First-principles data

According to LDA, monoclinic HfO2 of space group P21/c doped with Gd (6.25% of cation sites) and Si (3.12% of cation sites), compensated by vacancies on 1.56% of O sites (zero pressure, one Hf29Gd2SiO63 SQS) (remark: not checked against measurements) has a mean optical dielectric constant of 4.87.

At the HSE06 level, P42/nmc-phase HfO2 whose cation sites are 18.8% In and whose O sites are 4.69% vacant, the vacancies compensating the dopant (zero pressure, one Hf26In6O61 SQS) (remark: not checked against measurements; the tetragonal cell is distorted, and is tetragonal only on average) shows a mean optical dielectric constant of 4.36.

At the LDA level, P42/nmc-phase HfO2 whose cation sites are 6.25% La and whose O sites are 1.56% vacant, the vacancies compensating the dopant (epitaxial constraint: polar phase (111), biaxial strain +2%, orientation of lowest energy for this phase, 1 SQS, Hf30La2O63) (remark: not checked against measurements; the tetragonal cell is distorted, and is tetragonal only on average) shows a mean optical dielectric constant of 5.10.

According to HSE06, monoclinic (P21/c) Hf0.5Zr0.5O2 with Sm on 12.5% of the cation sites and compensating vacancies on 3.12% of the O sites (stress-free, one quasi-random Hf14Zr14Sm4O62 cell) (remark: not checked against measurements) has a mean optical dielectric constant of 4.29.

According to r2SCAN+rVV10, orthorhombic Pca2_1 ZrO2 with Al and Ce on 6.25% and 3.12% of the cation sites and compensating V_O on 1.56% of the O sites (zero pressure, one Zr29Al2CeO63 SQS) (remark: not checked against measurements) has a mean optical dielectric constant of 5.02.

At the HSE06 level, tetragonal (P42/nmc) Hf0.5Zr0.5O2 with Fe on 12.5% of the cation sites and compensating vacancies on 3.12% of the O sites (stress-free, one quasi-random Hf14Zr14Fe4O62 cell) (remark: not checked against measurements; the tetragonal cell is distorted, and is tetragonal only on average) shows a mean optical dielectric constant of 4.62.

According to r2SCAN, monoclinic (P21/c) ZrO2 with La on 12.5% of the cation sites, Si on 6.25% of the cation sites and compensating vacancies on 3.12% of the O sites (stress-free, one quasi-random Zr26La4Si2O62 cell) (remark: not checked against measurements) has a mean optical dielectric constant of 4.61.

At the PBEsol level, polar orthorhombic (Pca21) HfO2 with Si on 6.25% of the cation sites, with the dopants filling adjacent cation planes in turn, normal to the polar phase's b axis (stress-free, Hf30Si2O64 cell) (remark: not checked against measurements) shows a mean optical dielectric constant of 5.04.

According to LDA, P42/nmc-phase HfO2 whose cation sites are 12.5% Y and whose O sites are 3.12% vacant, the vacancies compensating the dopant (epitaxial constraint: polar phase (111), biaxial strain 0%, orientation of lowest energy for this phase, 1 SQS, Hf28Y4O62) (remark: not checked against measurements; the tetragonal cell is distorted, and is tetragonal only on average) has a mean optical dielectric constant of 5.05.

At the r2SCAN+rVV10 level, polar orthorhombic (Pca21) Hf0.5Zr0.5O2 with Y on 12.5% of the cation sites, Ti on 6.25% of the cation sites and compensating vacancies on 3.12% of the O sites (stress-free, one quasi-random Hf13Zr13Y4Ti2O62 cell) (remark: not checked against measurements) shows a mean optical dielectric constant of 4.83.

According to HSE06, the monoclinic polymorph of HfO2 (P21/c) with 12.5% overall cation-site Ce occupancy built up by filling adjacent cation layers in turn parallel to the bc plane of the polar phase (Hf28Ce4O64 cell at its equilibrium lattice parameters) (remark: not checked against measurements) has a mean optical dielectric constant of 4.40.

At the HSE06 level, tetragonal (P42/nmc) ZrO2 with Sr on 3.12% of the cation sites and Mo on 3.12% of the cation sites (stress-free, one quasi-random Zr30SrMoO64 cell) (remark: not checked against measurements) shows a mean optical dielectric constant of 4.71.

At the r2SCAN+rVV10 level, polar orthorhombic (Pca21) Hf0.5Zr0.5O2 with Ga on 3.12% of the cation sites and Ta on 3.12% of the cation sites (stress-free, one quasi-random Hf15Zr15GaTaO64 cell) (remark: not checked against measurements) shows a mean optical dielectric constant of 4.91.

At the PBEsol level, P42/nmc-phase HfO2 whose cation sites are 3.12% Ca and whose O sites are 1.56% vacant, the vacancies compensating the dopant (epitaxial constraint: polar phase (111), biaxial strain +2%, orientation of lowest energy for this phase, 1 SQS, Hf31CaO63) (remark: not checked against measurements; the tetragonal cell is distorted, and is tetragonal only on average) shows a mean optical dielectric constant of 5.05.

At the r2SCAN level, polar o-HfO2 with 18.8% of the cations replaced by Sc and 4.69% of the O sites left vacant as compensation (zero pressure, one Hf26Sc6O61 SQS) (remark: not checked against measurements; the polar phase is strongly distorted; a more distorted form of the stress-free polar phase is lower) shows a mean optical dielectric constant of 4.62.

At the HSE06 level, tetragonal (P42/nmc) ZrO2 with Al on 3.12% of the cation sites and F on 1.56% of the anion sites (stress-free, one quasi-random Zr31AlO63F cell) (remark: not checked against measurements) shows a mean optical dielectric constant of 4.66.